HSE06 predicts that CoSi2(001)/Si(001) contact with a half-monolayer Co interface layer and Sc dopant on the interfacial Co site (at a coverage of 1.69 × 10¹⁴ atoms cm⁻²) (remark: another sort of site lies lower; a lone dopant may differ; an idealized interface; the same calculation in r2SCAN failed its lab check) has a ΔΦBn (doped − undoped) of -0.52 eV.
r²SCAN+rVV10 predicts that a ZrW2(111)/LaPd3(111) junction has a W_sep of 4.34 J/m^2, a shortest interatomic distance across the interface of 2.78 angstrom and a V_CPD of 1.65 eV.
r²SCAN with HSE06 band edges gives Nb3Pt on amorphous HfSiO4 (remark: a learned potential made the glass; doubtful) a ΦBp of 4.681 eV.
r²SCAN with HSE06 band edges predicts that a HfRh3/InP(001) Schottky junction (remark: this method failed its lab check) has a ΦBn of 0.46 eV and a ΦBp of 0.88 eV.
r²SCAN+rVV10 gives an Al4C3(0001)/PdF4(110) junction a W_sep of 3.29 J/m^2, a shortest interatomic distance across the interface of 1.67 angstrom and an interface dipole potential step ΔV of -4.38 eV.
r²SCAN with HSE06 band edges predicts that a Ti2Pd3/4H-SiC(0001) Schottky junction (remark: this method failed its lab check) has a ΦBn of 1.51 eV and a ΦBp of 1.63 eV.
r²SCAN+rVV10 with HSE06 band edges predicts that a Cs2HgO2(001)/hexagonal MoTe2(0001) stack has a valence-band edge of Cs2HgO2 above that of MoTe2 of 0.20 eV and a conduction-band edge of Cs2HgO2 above that of MoTe2 of 2.40 eV.
r²SCAN+rVV10 gives an Os(0001)/NaScO2(0001) junction (remark: this method failed a lab check: work of separation) a W_sep of 0.62 J/m^2.
r²SCAN+rVV10 with HSE06 band edges gives the BaWO4(101) (scheelite type)–Ni(001) interface a ΦBn of 2.01 eV.
r²SCAN+rVV10 gives the CaTiO3(100) (orthorhombic perovskite type)–CuAu(101) interface a vertical distance across the interface of 2.22 angstrom.
r²SCAN+rVV10 gives P42/nmc HfO2(100), distorted by relaxation, on Pm-3m NiAl(110) (remark: this method missed its lab check) a bulk static dielectric constant of the film material along the film normal of 89.9 and a high-frequency relative permittivity ε∞ of the film's bulk crystal along the interface normal of 4.92.
r²SCAN+rVV10 predicts that a Cu(111)/SmRh(111) junction has a W_sep of 3.27 J/m^2, a shortest interatomic distance across the interface of 2.53 angstrom and a V_CPD of 1.27 eV.
r²SCAN+rVV10 predicts that a Hf2Te(001)/CoSi2(111) junction has a W_sep of 1.62 J/m^2, a shortest interatomic distance across the interface of 2.62 angstrom and a V_CPD of -1.79 eV.
r²SCAN+rVV10 gives P63/mmc MnSb(10-10) on Pbam Ti9Se2(010) a W_sep of 1.77 J/m^2 and a shortest interatomic distance across the interface of 2.62 angstrom.
HSE06 predicts that CoSi2(111) contact to Si(111) in the type-A epitaxial orientation, with sulfur substituted for silicon at the interface (at a coverage of 1.95 × 10¹⁴ atoms cm⁻²) (remark: a nearly equal site gives another shift; the contact is strongly strained; a lone dopant may differ; an idealized interface; the same calculation in r2SCAN failed its lab check) has a segregation energy E_seg from the CoSi2 interior of -0.08 eV.
r²SCAN+rVV10 gives a SrNb6O16(010)/MgSe(100) junction a W_sep of 0.65 J/m^2, a shortest interatomic distance across the interface of 1.97 angstrom and an interface dipole potential step ΔV of 0.17 eV.